Computed values

r2SCAN+U, quasi-harmonic to first order gives Na<sub>4</sub>Cu<sub>3</sub>FeO<sub>8</sub> in R-3m, #166 a mean linear thermal expansivity α (r2SCAN+U, T = 300 K) of 14.1 ppm/K, a mean linear thermal expansion coefficient from 300 to 1000 K calculated with r2SCAN+U of 16.1 ppm/K, a Grüneisen γ (r²SCAN+U, 300 K) of 1.55 and a (∂p/∂T)_V (300 K, r2SCAN+U) of 5.06 MPa/K.